Computed values

- Zr₃Sc (Pm-3m): DFT (PBE) (remark: doubtful: it includes the strain energy of another functional's geometry) E_form 0.04 eV per atom
- ordered Na₀.₅Li₂.₅Sb (P3m1): DFT (PBEsol) E_form -0.59 eV per atom
- zincblende BP (F-43m): DFT (PBEsol) E_form -0.44 eV per atom; vs experiment: formation enthalpy = -115.5 kJ/mol (cubic, 298 K)
- Mo2TaWN2 (P4mm): DFT (PBEsol) E_form -0.57 eV per atom
- HfZrCAs (P4/mmm): SevenNet-0 (machine-learned potential) E_form -0.59 eV per atom
- tetragonal KHF₂: DFT (LDA) (remark: doubtful: it includes the strain energy of another functional's geometry) E_form -2.50 eV per atom; vs experiment: formation enthalpy = -221.72 kcal/mol (α, 298 K)
- TaW₂ (I4/mmm): PET-OMAD-S (machine-learned potential) E_form -0.09 eV per atom
- half-Heusler TiNiGe (F-43m): DFT (LDA) E_form -0.78 eV per atom
- ordered Nb₀.₅Ta₀.₅N (P-3m1): MACE-MPA-0 (machine-learned potential) E_form -1.02 eV per atom
- HfWCN (P3m1): DFT (PBEsol) E_form -0.70 eV per atom
- NaNSiO (R3m): DFT (LDA) E_form -0.89 eV per atom
- NbSiC₂ (P6₃mc): DFT (PBEsol) E_form 0.13 eV per atom
- ordered W₀.₇₅Mo₀.₂₅ (P4₂/mmc): MACE-MPA-0 (machine-learned potential) E_form 0.13 eV per atom
- TaRu₂Al (P4/mmm): DFT (r2SCAN) E_form -0.76 eV per atom
- Ta₂Be (I4/mcm): MACE-MPA-0 (machine-learned potential) E_form -0.19 eV per atom
- tetragonal LaC2 (I4/mmm): r2SCAN+rVV10 E_form -0.39 eV per atom; vs experiment: formation enthalpy = -17 kcal/mol (298 K)
- ordered Mg₀.₅Zn₀.₅Se (Cm): DFT (PBEsol) E_form -0.92 eV per atom
- rocksalt CdS: DFT (PBEsol) E_form -0.57 eV per atom; vs experiment: CdS (hexagonal, P63mc): formation enthalpy = -161.9 kJ/mol, or -0.839 eV/atom
- ZrWC₂ (P-6m2): optB88-vdW (remark: doubtful: it includes the strain energy of another functional's geometry) E_form -0.52 eV per atom
- Ti₂VC₃ (I4/mmm): DFT (r2SCAN) (remark: doubtful: it includes the strain energy of another functional's geometry) E_form -0.86 eV per atom
- NiPtAl (I4mm): PET-OMat-S (machine-learned potential) E_form -0.64 eV per atom
- Al4PAs3 (R3m): DFT (r2SCAN) E_form -0.66 eV per atom
- rock-salt ScN (Fm-3m): DFT (r2SCAN) E_form -2.20 eV per atom; vs experiment: formation enthalpy = -284.5 kJ/mol (single crystal, 298 K)
- WRuN (P4/nmm): DFT (PBEsol) E_form -0.15 eV per atom
- Cs₂AgSbCl₆ double perovskite: optB88-vdW E_form -1.55 eV per atom
- Hf₂TiN₃ (P-3m1): DFT (PBE) (remark: doubtful: it includes the strain energy of another functional's geometry) E_form -1.83 eV per atom
- ordered Ba₀.₈₇₅Sr₀.₁₂₅ (Fm-3m): PET-OMAD-S (machine-learned potential) E_form 0.00 eV per atom
- LaPS₄ (I-4): PET-OMat-S+D3(BJ) (machine-learned potential) E_form -1.17 eV per atom
- LiAlGe (I4₁md): PBE+D3(BJ) E_form -0.01 eV per atom
- Ti3AlC (Pm-3m): DFT (r2SCAN) E_form -0.70 eV per atom
- TiVSi₂ (P4/mmm): MACE-MPA-0 (machine-learned potential) E_form -0.23 eV per atom
- Ba₃Al₂Si₂ (Immm): SCAN (remark: doubtful: it includes the strain energy of another functional's geometry) E_form -0.44 eV per atom